Calculated properties

## BiSbSeTe2, neutral Te vacancy (next to 2 Bi and 1 Sb) in a sheet, 20-atom cell
PW91 results
remark: doubtful
IP: 4.9 eV

## RbKSn2O3 (R-3m)
MACE-MPA-0 (machine-learned potential) results
ΔH_f: -1.6 eV/atom